Relaxed structures from a DFT study of interstitial H in amorphous In-Si oxide (In:Si = 5:1)

They can include metastable forms and reference structures, such as a clean host or a free molecule. Learned potentials proposed many of the starting structures, and made any amorphous part.

A periodic cell (HIn50O95Si10, charge +1), relaxed in HSE06:
156
Lattice="12.7055 0 0 0 12.7055 0 0 0 12.7055" pbc="T T T"
O 1.346 6.64 0.171
O 6.697 2.47 0.35
In 8.609 3.187 0.34
O 3.32 4.109 0.273
O 7.869 7.625 0.282
In 4.42 9.115 0.285
O 4.858 12.688 0.374
O 10.693 5.444 0.533
O 4.729 6.948 0.482
O 12.628 9.337 0.501
In 5.379 4.033 0.637
O 0.29 3.601 0.82
Si 11.784 0.144 0.894
In 12.07 7.235 0.877
O 2.998 10.356 1.411
O 0.264 11.849 1.372
In 1.849 4.88 1.458
In 2.989 12.553 1.454
O 7.042 5.003 1.599
O 7.976 0.241 1.654
O 10.172 10.342 1.832
In 6.565 7.014 1.856
In 6.13 1.188 1.959
O 9.704 3.193 2.097
O 5.215 8.74 2.235
O 11.216 0.81 2.279
O 0.206 5.855 2.337
O 5.155 3.071 2.545
In 12.197 10.239 2.53
In 11.491 4.206 2.552
O 1.903 1.242 2.67
O 11.354 8.159 2.709
O 4.434 0.39 2.949
In 9.219 1.317 2.959
In 3.202 9.198 3.165
O 2.766 4.398 3.285
In 9.418 9.174 3.328
O 7.721 7.972 3.445
In 3.43 2.412 3.504
O 1.163 9.348 3.474
In 6.843 4.199 3.6
O 7.416 2.197 3.744
In 0.138 1.038 3.763
O 5.613 5.962 3.919
In 6.226 9.42 3.949
In 12.635 7.122 4.026
O 12.386 3.043 4.072
O 7.759 10.715 4.079
O 11.046 5.662 4.153
O 12.312 11.726 4.257
O 4.425 10.341 4.409
O 9.189 0.079 4.643
O 8.46 5.446 4.59
In 3.421 5.784 4.655
O 3.396 7.818 4.697
In 4.322 12.356 4.969
O 6.445 0.032 5.14
O 10.229 9.877 5.078
Si 7.865 11.95 5.098
O 1.219 5.965 5.242
Si 9.917 5.49 5.306
In 0.971 10.39 5.349
O 4.229 1.822 5.385
In 6.973 6.71 5.369
O 2.342 12.025 5.362
O 12.561 8.463 5.623
In 6.396 2.023 5.846
O 6.569 4.057 5.841
O 6.091 8.535 5.844
In 10.792 11.836 5.821
In 0.099 4.146 6
O 10.395 4.132 6.053
O 11.277 1.074 6.331
O 1.438 2.539 6.333
In 4.162 9.134 6.308
O 9.936 6.758 6.356
O 3.65 4.926 6.551
O 8.178 11.629 6.693
In 10.819 8.793 6.767
O 2.202 9.428 6.866
In 0.989 7.316 7.022
O 4.492 11.284 7.04
O 8.204 1.539 7.126
O 0.401 11.751 7.056
In 3.311 2.627 7.226
In 10.092 2.526 7.286
O 7.232 6.554 7.44
In 2.492 11.637 7.518
In 0.295 1.205 7.627
O 0.043 5.551 7.611
O 10.682 10.773 7.637
O 5.344 2.519 7.816
Si 8.052 0.088 7.874
In 6.446 4.397 7.906
O 12.017 3.018 8.075
Si 3.532 5.515 8.076
O 2.711 6.918 8.173
O 12.556 8.685 8.243
O 6.523 0.025 8.423
O 2.406 0.893 8.413
In 9.165 6.517 8.42
O 8.53 4.546 8.536
O 4.552 8.982 8.514
O 5.038 5.793 8.648
O 9.822 8.461 8.593
O 2.97 4.176 8.838
In 5.544 10.896 8.799
In 6.202 7.657 8.882
In 12.443 10.933 8.886
O 9.058 12.462 9.077
O 7.157 9.681 9.332
In 9.297 10.388 9.309
O 9.662 2.525 9.392
In 12.268 4.594 9.409
O 1.837 10.81 9.42
O 12.287 0.319 9.495
In 2.634 8.84 9.485
In 5.858 1.491 9.772
O 7.026 3.127 9.854
Si 8.554 3.597 9.877
O 10.772 6.047 9.851
In 11.596 7.999 9.956
O 8.024 7.166 10.195
O 11.26 10.097 10.409
O 4.54 11.891 10.418
In 2.58 0.562 10.51
O 0.99 7.726 10.465
In 10.896 1.326 10.591
O 4.118 1.989 10.645
O 1.139 5.067 10.764
In 3.123 3.813 10.911
O 5.494 7.765 10.912
O 3.253 6.444 10.993
O 11.824 3.253 11.106
O 6.778 0.024 11.28
O 8.84 4.36 11.308
Si 1.644 6.505 11.293
O 1.604 2.372 11.359
In 7.332 8.911 11.42
O 5.346 5.003 11.451
O 2.968 9.22 11.549
O 8.768 10.466 11.549
Si 4.774 6.486 11.621
In 9.206 6.408 11.784
Si 5.464 11.929 11.793
O 9.356 1.576 11.938
O 10.742 7.861 12.001
Si 0.247 2.723 12.161
O 5.881 10.378 12.206
O 2.151 12.286 12.23
In 8.534 12.456 12.419
In 10.63 9.96 12.479
In 1.519 10.363 12.471
O 12.327 1.269 12.569
H 11.165 4.86 12.623
O 10.719 12.095 12.624

A periodic cell (HIn50O95Si10, charge +1), relaxed in r2SCAN:
156
Lattice="12.7055 0 0 0 12.7055 0 0 0 12.7055" pbc="T T T"
O 1.332 6.63 0.142
O 6.651 2.427 0.226
In 8.575 3.197 0.318
O 3.312 4.076 0.271
In 4.421 9.073 0.3
O 4.787 12.659 0.344
O 7.851 7.688 0.383
O 4.722 6.875 0.484
O 12.604 9.309 0.517
In 5.368 4.012 0.606
O 0.278 3.632 0.792
O 10.557 5.631 0.824
Si 11.782 0.137 0.898
In 12.007 7.188 0.875
In 1.841 4.881 1.448
O 2.98 10.339 1.407
O 0.268 11.842 1.384
O 7.099 4.959 1.491
In 2.883 12.529 1.452
O 7.927 0.249 1.687
In 6.032 1.103 1.79
O 10.126 10.398 1.816
In 6.546 6.975 1.889
O 9.595 3.189 2.11
O 11.17 0.788 2.268
O 5.176 8.7 2.26
In 11.372 4.347 2.369
O 0.281 5.911 2.366
O 5.232 3.002 2.522
In 12.167 10.24 2.538
O 1.869 1.272 2.643
O 11.333 8.214 2.73
O 4.392 0.354 2.926
In 9.191 1.332 2.998
In 3.211 9.186 3.173
O 2.781 4.355 3.273
In 9.398 9.161 3.302
O 7.729 7.932 3.441
In 3.455 2.377 3.487
In 6.945 4.19 3.505
O 1.167 9.339 3.472
In 0.089 1.101 3.737
O 5.636 5.914 3.806
O 12.315 3.114 3.911
O 7.534 2.293 3.97
In 12.669 7.176 4.003
In 6.244 9.306 4.009
O 7.723 10.68 4.133
O 11.086 5.715 4.162
O 12.312 11.752 4.237
O 4.46 10.295 4.446
O 9.189 0.046 4.644
O 8.497 5.471 4.616
In 3.411 5.755 4.624
O 3.35 7.79 4.731
In 4.39 12.342 4.962
O 10.213 9.886 5.071
Si 7.856 11.937 5.12
O 6.466 0.068 5.155
Si 9.962 5.509 5.306
O 1.215 5.951 5.273
In 0.98 10.442 5.318
O 2.393 12.039 5.345
O 4.283 1.839 5.373
In 6.864 6.477 5.486
O 12.553 8.515 5.605
In 0.086 4.104 5.784
In 10.798 11.848 5.808
In 6.438 2.115 5.858
O 6.527 4.231 5.923
O 6.061 8.371 5.893
O 10.465 4.122 6.001
O 1.459 2.531 6.186
O 11.306 1.117 6.274
In 4.172 9.11 6.328
O 3.654 4.917 6.528
O 10.071 6.691 6.465
O 8.185 11.641 6.726
In 10.797 8.813 6.769
O 2.202 9.435 6.864
In 1.074 7.45 6.951
O 4.53 11.27 7.033
O 0.419 11.77 7.025
O 8.224 1.57 7.151
In 3.33 2.635 7.175
In 10.12 2.559 7.281
H 11.675 5.965 7.366
In 2.526 11.665 7.499
In 0.326 1.233 7.576
O 12.592 5.695 7.562
O 7.272 6.531 7.555
O 10.686 10.804 7.64
O 5.369 2.524 7.831
Si 8.071 0.115 7.897
O 12.114 3.107 7.964
In 6.478 4.383 8.03
Si 3.525 5.501 8.056
O 2.678 6.89 8.162
O 12.562 8.711 8.23
O 2.418 0.936 8.363
O 6.543 0.035 8.45
O 8.636 4.492 8.513
O 4.543 8.976 8.527
In 9.156 6.52 8.552
O 9.813 8.48 8.615
O 5.013 5.798 8.659
O 2.937 4.157 8.796
In 5.567 10.896 8.804
In 6.196 7.664 8.913
In 12.466 10.946 8.868
O 9.086 12.497 9.107
O 7.166 9.658 9.346
In 9.308 10.409 9.33
O 9.766 2.499 9.391
O 1.87 10.855 9.409
O 12.352 0.338 9.473
In 12.238 4.509 9.483
In 2.638 8.856 9.499
In 5.881 1.49 9.82
O 10.856 6.036 9.783
O 7.101 3.112 9.85
Si 8.649 3.567 9.881
In 11.602 8.014 9.963
O 8.061 7.117 10.33
O 0.999 7.746 10.449
O 11.288 10.139 10.412
O 4.515 11.865 10.403
In 2.538 0.545 10.481
In 10.895 1.21 10.629
O 4.107 1.97 10.636
O 1.149 5.066 10.709
In 3.125 3.806 10.889
O 5.491 7.755 10.935
O 3.246 6.441 10.968
O 11.828 3.155 11.065
O 8.912 4.352 11.296
Si 1.634 6.504 11.271
O 6.757 12.699 11.297
O 1.612 2.368 11.36
O 5.319 4.965 11.391
In 7.359 8.885 11.453
O 8.765 10.477 11.548
Si 4.764 6.457 11.607
O 2.982 9.213 11.551
Si 5.432 11.889 11.779
O 9.314 1.56 11.919
O 10.719 7.88 11.941
In 9.22 6.365 12.029
Si 0.246 2.719 12.161
O 5.873 10.355 12.215
O 2.102 12.259 12.202
In 10.629 9.953 12.479
In 1.493 10.322 12.464
In 8.524 12.437 12.451
O 12.356 1.262 12.599
O 10.74 12.11 12.573

A periodic cell (HIn50O95Si10, charge +1), relaxed in HSE06:
156
Lattice="12.7055 0 0 0 12.7055 0 0 0 12.7055" pbc="T T T"
O 1.32 6.608 0.139
O 6.646 2.463 0.222
In 8.591 3.127 0.279
O 3.316 4.111 0.271
In 4.434 9.088 0.323
O 4.786 12.637 0.335
O 7.861 7.699 0.376
O 4.751 6.922 0.452
O 12.629 9.335 0.509
In 5.366 4.038 0.608
O 0.271 3.612 0.792
O 10.571 5.65 0.833
Si 11.761 0.139 0.889
In 12.025 7.194 0.881
O 2.997 10.343 1.413
O 0.258 11.88 1.404
In 1.824 4.858 1.455
O 7.039 5.006 1.518
In 2.889 12.522 1.455
O 7.924 0.302 1.657
In 6.011 1.098 1.732
O 10.158 10.37 1.805
In 6.565 7.015 1.878
O 9.582 3.186 2.073
O 11.139 0.806 2.244
O 5.175 8.694 2.281
In 11.349 4.351 2.369
O 0.272 5.895 2.369
O 5.243 2.979 2.502
In 12.19 10.248 2.528
O 1.898 1.268 2.647
O 11.373 8.219 2.726
O 4.404 0.349 2.913
In 9.16 1.358 3.007
In 3.219 9.205 3.191
O 2.8 4.349 3.261
In 9.418 9.168 3.292
O 7.749 7.969 3.394
In 3.481 2.376 3.483
In 6.929 4.21 3.487
O 1.194 9.436 3.477
In 0.083 1.098 3.655
O 12.303 3.099 3.91
O 5.621 5.884 3.866
O 7.565 2.364 4.026
In 12.62 7.131 4.018
In 6.259 9.278 4.036
O 11.027 5.705 4.14
O 7.693 10.694 4.147
O 12.306 11.788 4.243
O 4.484 10.291 4.456
O 9.172 0.054 4.631
In 3.393 5.752 4.623
O 8.461 5.476 4.66
O 3.333 7.78 4.711
In 4.4 12.344 4.956
O 10.211 9.883 5.061
Si 7.839 11.955 5.119
O 6.461 0.102 5.159
Si 9.938 5.504 5.319
O 1.188 5.93 5.26
In 0.984 10.473 5.316
O 4.284 1.853 5.372
O 2.425 12.039 5.369
In 6.81 6.409 5.559
O 12.556 8.502 5.583
In 0.087 4.082 5.792
In 10.782 11.851 5.793
In 6.436 2.139 5.876
O 6.022 8.323 5.891
O 10.463 4.118 6.005
O 6.516 4.236 6.02
O 1.45 2.534 6.24
O 11.271 1.091 6.338
In 4.156 9.114 6.317
O 3.617 4.91 6.523
O 10.085 6.681 6.469
O 8.171 11.654 6.717
In 10.805 8.809 6.753
O 2.193 9.433 6.825
In 1.07 7.453 6.937
O 4.53 11.261 7.044
O 0.44 11.772 7.031
O 8.214 1.573 7.165
In 3.325 2.624 7.187
In 10.114 2.555 7.283
H 11.687 5.954 7.352
O 12.601 5.682 7.541
In 2.532 11.656 7.51
In 0.314 1.222 7.587
O 7.282 6.564 7.594
O 10.698 10.794 7.612
Si 8.067 0.114 7.896
O 5.35 2.506 7.855
O 12.101 3.098 7.981
Si 3.511 5.497 8.047
In 6.453 4.365 8.099
O 2.663 6.882 8.151
O 12.554 8.692 8.214
O 2.414 0.916 8.39
O 6.548 0.029 8.472
O 4.522 8.982 8.52
O 8.598 4.521 8.553
O 5.003 5.807 8.626
In 9.16 6.533 8.573
O 9.817 8.487 8.592
O 2.958 4.153 8.809
In 5.569 10.892 8.798
In 12.467 10.933 8.848
In 6.171 7.691 8.878
O 9.088 12.476 9.089
O 7.159 9.653 9.334
In 9.32 10.401 9.312
O 9.755 2.519 9.386
O 1.861 10.809 9.391
O 12.333 0.321 9.462
In 12.257 4.517 9.468
In 2.648 8.842 9.523
In 5.878 1.48 9.825
O 10.886 6.041 9.751
O 7.101 3.095 9.872
Si 8.643 3.578 9.894
In 11.609 8.012 9.951
O 8.137 7.132 10.371
O 11.285 10.127 10.389
O 4.533 11.857 10.401
In 2.555 0.558 10.5
O 1.003 7.747 10.456
In 10.904 1.23 10.594
O 4.116 1.969 10.651
O 1.167 5.067 10.695
In 3.129 3.803 10.9
O 5.527 7.731 10.887
O 11.849 3.155 11.046
O 3.246 6.479 10.967
O 8.914 4.344 11.316
Si 1.636 6.502 11.271
O 6.762 12.697 11.32
O 1.622 2.363 11.382
O 5.291 4.971 11.386
In 7.376 8.869 11.435
O 8.777 10.462 11.54
Si 4.767 6.474 11.587
O 3.007 9.217 11.563
Si 5.443 11.872 11.774
O 9.325 1.517 11.884
O 10.761 7.875 11.945
In 9.24 6.376 12.056
Si 0.243 2.71 12.158
O 5.882 10.341 12.208
O 2.111 12.252 12.204
In 8.538 12.409 12.444
In 10.648 9.943 12.463
In 1.525 10.316 12.464
O 12.329 1.258 12.578
O 10.734 12.087 12.581

A periodic cell (HIn50O95Si10, charge +1), relaxed in r2SCAN:
156
Lattice="12.7055 0 0 0 12.7055 0 0 0 12.7055" pbc="T T T"
O 1.353 6.662 0.158
O 6.697 2.421 0.318
O 3.323 4.085 0.264
O 7.867 7.617 0.298
In 4.409 9.095 0.267
In 8.598 3.223 0.364
O 4.835 12.689 0.376
O 4.711 6.899 0.492
O 12.617 9.33 0.512
In 5.385 3.997 0.61
O 0.253 3.668 0.785
Si 11.804 0.153 0.91
In 12.064 7.244 0.896
O 10.351 5.675 0.959
In 1.862 4.899 1.436
O 2.981 10.349 1.396
O 0.287 11.841 1.365
O 7.115 4.955 1.541
In 2.936 12.554 1.458
H 9.744 6.013 1.637
O 7.965 0.194 1.682
O 10.151 10.38 1.826
In 6.114 1.152 1.943
In 6.535 6.974 1.857
O 9.7 3.175 2.123
O 5.202 8.731 2.221
O 11.232 0.788 2.31
O 0.231 5.882 2.329
O 5.168 3.062 2.537
In 11.512 4.199 2.51
In 12.188 10.25 2.542
O 1.862 1.26 2.672
O 11.332 8.186 2.731
O 4.406 0.383 2.95
In 9.23 1.29 2.965
In 3.204 9.186 3.148
O 2.76 4.394 3.272
In 9.402 9.188 3.326
O 7.722 7.947 3.434
In 3.419 2.406 3.5
O 1.157 9.294 3.472
In 6.872 4.174 3.565
O 7.424 2.173 3.767
O 5.633 5.96 3.834
In 0.133 1.056 3.86
In 6.223 9.387 3.948
In 12.669 7.149 4.018
O 12.396 3.079 4.064
O 11.078 5.677 4.14
O 7.762 10.688 4.095
O 12.324 11.7 4.256
O 4.425 10.327 4.414
O 8.484 5.441 4.515
In 3.419 5.777 4.642
O 9.194 0.058 4.657
O 3.401 7.814 4.708
In 4.337 12.351 4.972
O 6.453 0.019 5.145
O 10.23 9.883 5.082
Si 7.869 11.928 5.113
Si 9.927 5.497 5.269
O 1.238 5.966 5.251
O 2.338 12.034 5.346
O 4.254 1.826 5.379
In 6.977 6.656 5.361
In 0.98 10.376 5.351
O 12.565 8.473 5.635
In 6.419 2.038 5.832
O 6.582 4.102 5.824
In 10.805 11.831 5.825
O 6.106 8.496 5.855
O 10.385 4.137 6.027
In 0.087 4.155 5.989
O 11.328 1.099 6.236
O 1.46 2.53 6.262
O 9.91 6.768 6.325
In 4.175 9.118 6.316
O 3.692 4.927 6.541
O 8.184 11.615 6.715
In 10.811 8.791 6.766
O 2.212 9.429 6.904
In 0.994 7.318 7.028
O 4.508 11.288 7.029
O 0.399 11.751 7.047
O 8.221 1.536 7.119
In 3.329 2.633 7.202
In 10.104 2.528 7.263
O 7.237 6.517 7.443
In 2.503 11.65 7.512
In 0.319 1.212 7.602
O 12.702 5.58 7.615
O 10.679 10.781 7.651
O 5.371 2.524 7.813
Si 8.065 0.09 7.886
In 6.472 4.394 7.92
O 12.043 3.034 8.004
Si 3.546 5.514 8.069
O 2.728 6.919 8.162
O 12.573 8.714 8.25
O 6.531 0.032 8.425
O 2.42 0.918 8.387
In 9.177 6.498 8.408
O 8.585 4.508 8.516
O 4.566 8.982 8.516
O 9.826 8.45 8.599
O 5.04 5.785 8.677
O 2.951 4.173 8.809
In 5.551 10.901 8.805
In 6.212 7.648 8.887
In 12.451 10.938 8.892
O 9.074 12.478 9.098
O 7.168 9.678 9.338
In 9.297 10.388 9.32
O 9.696 2.489 9.381
In 12.252 4.577 9.411
In 2.622 8.854 9.45
O 1.852 10.854 9.438
O 12.322 0.324 9.49
In 5.871 1.496 9.789
O 7.056 3.131 9.862
Si 8.599 3.571 9.876
O 10.758 6.036 9.865
In 11.604 7.99 9.952
O 8.008 7.146 10.186
O 0.999 7.724 10.441
O 11.267 10.098 10.423
O 4.525 11.897 10.417
In 2.56 0.56 10.494
In 10.889 1.268 10.616
O 4.115 1.995 10.641
O 1.131 5.063 10.762
In 3.113 3.819 10.891
O 5.48 7.772 10.935
O 11.829 3.203 11.038
O 3.257 6.41 10.982
O 6.774 0.014 11.278
O 8.893 4.348 11.303
Si 1.645 6.504 11.28
O 1.607 2.378 11.373
O 5.375 4.99 11.433
In 7.328 8.907 11.434
O 2.96 9.209 11.525
Si 4.778 6.465 11.618
O 8.769 10.466 11.555
In 9.212 6.39 11.772
Si 5.45 11.929 11.795
O 9.337 1.591 11.949
O 10.765 7.827 11.988
Si 0.231 2.749 12.144
O 5.875 10.379 12.207
O 2.131 12.291 12.219
In 1.502 10.36 12.447
In 8.531 12.459 12.433
In 10.631 9.96 12.484
O 12.334 1.299 12.604
O 10.744 12.115 12.606

A periodic cell (HIn50O95Si10, charge +1), relaxed in HSE06:
156
Lattice="12.7055 0 0 0 12.7055 0 0 0 12.7055" pbc="T T T"
O 1.322 6.63 0.156
In 8.652 3.16 0.319
O 3.335 4.123 0.266
O 7.86 7.637 0.283
In 4.414 9.126 0.281
O 6.725 2.483 0.359
O 4.861 12.698 0.371
O 4.717 6.962 0.481
O 12.622 9.327 0.506
In 5.398 4.041 0.632
O 0.259 3.627 0.798
Si 11.789 0.135 0.892
O 10.339 5.686 0.94
In 12.055 7.236 0.899
In 1.848 4.878 1.44
O 3 10.362 1.412
O 0.272 11.837 1.363
In 2.991 12.559 1.451
O 7.98 0.232 1.649
O 7.041 5.028 1.616
H 9.739 5.998 1.629
O 10.168 10.333 1.818
In 6.542 7.03 1.851
In 6.138 1.192 1.955
O 9.724 3.16 2.083
O 5.211 8.75 2.235
O 11.221 0.785 2.285
O 0.207 5.854 2.326
O 5.157 3.074 2.536
In 11.515 4.177 2.528
In 12.194 10.239 2.534
O 1.904 1.241 2.67
O 11.353 8.173 2.734
O 4.439 0.395 2.947
In 9.222 1.301 2.96
In 3.203 9.2 3.166
O 2.763 4.398 3.273
In 9.412 9.191 3.332
O 7.72 7.975 3.436
In 3.432 2.415 3.502
O 1.168 9.349 3.47
In 6.831 4.198 3.6
O 7.418 2.194 3.739
In 0.142 1.03 3.773
O 5.6 5.96 3.929
In 6.226 9.423 3.949
In 12.63 7.106 4.029
O 12.396 3.037 4.07
O 11.038 5.652 4.129
O 7.763 10.714 4.082
O 12.318 11.715 4.254
O 4.427 10.343 4.41
O 9.192 0.075 4.649
O 8.457 5.453 4.565
In 3.42 5.782 4.65
O 3.396 7.817 4.697
In 4.326 12.359 4.966
O 6.45 0.028 5.146
O 10.23 9.879 5.08
Si 7.869 11.946 5.106
O 1.221 5.954 5.239
Si 9.914 5.486 5.287
In 0.98 10.384 5.345
O 4.242 1.825 5.381
In 6.971 6.709 5.365
O 2.347 12.027 5.361
O 12.567 8.456 5.619
In 6.409 2.022 5.843
O 6.585 4.056 5.84
O 6.096 8.537 5.842
In 10.801 11.828 5.821
In 0.109 4.133 6.006
O 10.381 4.127 6.036
O 11.295 1.068 6.305
O 1.459 2.528 6.319
O 9.936 6.754 6.34
In 4.166 9.132 6.307
O 3.659 4.922 6.546
O 8.181 11.621 6.7
In 10.823 8.786 6.76
O 2.206 9.425 6.861
In 0.997 7.312 7.019
O 4.499 11.284 7.039
O 0.406 11.741 7.048
O 8.214 1.531 7.123
In 3.325 2.623 7.225
In 10.103 2.516 7.261
O 7.233 6.555 7.435
In 2.498 11.633 7.517
In 0.309 1.196 7.612
O 0.047 5.55 7.61
O 10.687 10.767 7.636
O 5.361 2.521 7.819
Si 8.061 0.084 7.879
In 6.453 4.397 7.905
O 12.034 3.021 8.024
Si 3.539 5.511 8.072
O 2.72 6.914 8.166
O 12.558 8.682 8.233
O 6.533 0.024 8.43
O 2.415 0.89 8.413
In 9.166 6.513 8.409
O 8.523 4.547 8.539
O 4.556 8.981 8.512
O 5.043 5.79 8.648
O 9.823 8.455 8.582
O 2.979 4.17 8.832
In 5.548 10.896 8.798
In 6.205 7.655 8.881
In 12.452 10.918 8.879
O 9.072 12.46 9.079
O 7.16 9.681 9.331
In 9.303 10.38 9.304
O 9.685 2.531 9.368
In 12.261 4.578 9.4
O 1.844 10.801 9.412
O 12.299 0.304 9.475
In 2.641 8.835 9.488
In 5.871 1.493 9.778
O 10.769 6.036 9.828
O 7.051 3.115 9.88
Si 8.576 3.592 9.875
In 11.604 7.981 9.941
O 8.024 7.165 10.193
O 0.997 7.715 10.444
O 11.265 10.08 10.404
O 4.545 11.895 10.418
In 2.587 0.566 10.512
In 10.897 1.297 10.564
O 4.124 1.995 10.639
O 1.143 5.054 10.749
In 3.116 3.811 10.909
O 5.485 7.774 10.909
O 11.85 3.196 11.034
O 3.251 6.434 10.994
O 6.786 0.021 11.284
O 8.887 4.355 11.307
Si 1.638 6.493 11.282
O 1.62 2.366 11.396
In 7.327 8.912 11.418
O 5.373 5.021 11.458
O 8.777 10.452 11.544
Si 4.772 6.493 11.622
O 2.956 9.219 11.553
In 9.203 6.402 11.78
Si 5.468 11.933 11.793
O 9.358 1.55 11.906
O 10.776 7.815 11.981
Si 0.234 2.725 12.148
O 5.881 10.382 12.208
O 2.157 12.282 12.226
In 8.544 12.436 12.419
In 10.639 9.941 12.468
In 1.512 10.365 12.482
O 12.32 1.275 12.581
O 10.73 12.082 12.617

A periodic cell (HIn50O95Si10, charge -1), relaxed in r2SCAN:
156
Lattice="12.7055 0 0 0 12.7055 0 0 0 12.7055" pbc="T T T"
O 1.272 6.681 0.105
O 6.679 2.469 0.307
O 3.303 4.156 0.292
O 7.892 7.674 0.328
In 4.411 9.101 0.288
In 8.586 3.287 0.367
O 4.833 12.671 0.37
O 4.783 6.913 0.452
O 12.596 9.334 0.518
In 5.359 4.043 0.625
O 0.337 3.712 0.809
O 10.522 5.62 0.781
Si 11.795 0.18 0.898
In 11.961 7.204 0.868
O 2.971 10.299 1.421
O 0.264 11.861 1.361
In 1.892 5.059 1.494
In 2.937 12.482 1.484
O 7.08 4.975 1.553
O 7.943 0.21 1.664
O 10.137 10.435 1.825
In 6.099 1.185 1.916
In 6.588 7.008 1.866
O 9.635 3.2 2.141
O 5.308 8.747 2.18
O 11.191 0.801 2.288
O 0.21 5.945 2.35
In 11.404 4.36 2.382
H 2.784 7.177 2.368
O 5.147 3.075 2.539
In 12.184 10.274 2.546
O 1.861 1.208 2.689
O 11.307 8.239 2.732
O 4.415 0.378 2.935
In 9.2 1.314 2.953
In 3.138 8.844 3.098
O 2.734 4.362 3.319
In 9.403 9.201 3.311
In 3.398 2.393 3.487
O 7.721 7.98 3.491
O 1.135 9.365 3.518
In 6.862 4.202 3.595
In 0.081 1.135 3.81
O 7.384 2.177 3.757
O 5.645 5.998 3.87
In 6.175 9.452 3.932
O 12.31 3.15 3.974
In 12.664 7.215 4
O 7.752 10.713 4.061
O 11.078 5.732 4.185
O 4.297 10.257 4.343
O 12.32 11.766 4.259
O 9.178 0.079 4.646
O 8.467 5.455 4.571
In 3.402 5.79 4.628
In 4.313 12.297 4.924
O 3.396 7.788 4.954
O 10.215 9.911 5.081
Si 7.861 11.936 5.096
O 6.428 12.703 5.13
O 1.216 5.997 5.218
Si 9.922 5.532 5.295
In 7.008 6.777 5.345
O 4.218 1.796 5.368
In 1.004 10.426 5.353
O 2.336 12.086 5.396
O 12.569 8.507 5.65
In 6.368 2.01 5.821
O 6.556 4.058 5.814
In 10.808 11.859 5.815
In 0.054 4.204 5.879
O 6.15 8.613 5.873
O 10.384 4.163 6.043
O 1.4 2.56 6.234
O 11.282 1.132 6.252
In 4.171 9.155 6.34
O 9.897 6.795 6.361
O 3.643 4.896 6.534
O 8.172 11.628 6.699
In 10.806 8.816 6.768
In 0.995 7.323 7.01
O 2.204 9.499 6.988
O 4.514 11.302 7.019
O 8.197 1.548 7.107
O 0.385 11.796 7.052
In 3.287 2.654 7.167
In 10.075 2.563 7.285
O 7.242 6.536 7.433
In 2.507 11.698 7.53
In 0.29 1.246 7.596
O 0.017 5.562 7.571
O 10.673 10.81 7.644
O 5.328 2.517 7.797
Si 8.05 0.102 7.871
In 6.455 4.394 7.884
O 11.999 3.027 8.061
Si 3.528 5.509 8.056
O 2.714 6.915 8.158
O 12.559 8.73 8.247
O 6.516 0.039 8.41
O 2.397 0.963 8.392
O 8.575 4.51 8.496
In 9.175 6.512 8.457
O 4.566 8.994 8.524
O 5.034 5.795 8.629
O 9.809 8.481 8.6
O 2.963 4.17 8.82
In 5.557 10.901 8.801
In 6.221 7.655 8.874
In 12.446 10.977 8.89
O 9.052 12.491 9.084
O 7.176 9.678 9.329
In 9.299 10.414 9.325
O 9.649 2.484 9.402
In 12.269 4.6 9.393
In 2.6 8.9 9.42
O 12.32 0.361 9.509
O 1.842 10.923 9.462
In 5.823 1.501 9.764
O 7.014 3.14 9.812
O 10.794 6.054 9.833
Si 8.557 3.584 9.867
In 11.588 8.025 9.954
O 8.046 7.13 10.239
O 1.001 7.76 10.409
O 11.264 10.152 10.411
O 4.527 11.917 10.394
In 2.516 0.57 10.51
In 10.911 1.339 10.643
O 4.094 1.99 10.667
O 1.162 5.087 10.703
In 3.123 3.84 10.913
O 5.508 7.756 10.888
O 3.251 6.462 10.986
O 11.846 3.251 11.067
O 6.763 0.036 11.267
O 8.825 4.367 11.28
Si 1.632 6.53 11.252
O 1.608 2.4 11.379
O 5.318 4.973 11.392
In 7.354 8.893 11.429
O 2.989 9.232 11.501
O 8.759 10.502 11.548
Si 4.782 6.476 11.587
Si 5.447 11.929 11.778
In 9.263 6.371 11.911
O 10.713 7.925 11.934
O 9.341 1.633 11.976
Si 0.254 2.805 12.179
O 5.869 10.374 12.165
O 2.13 12.268 12.233
In 8.527 12.496 12.415
In 10.63 10.002 12.484
In 1.513 10.32 12.47
O 12.341 1.349 12.629
O 10.749 12.157 12.571
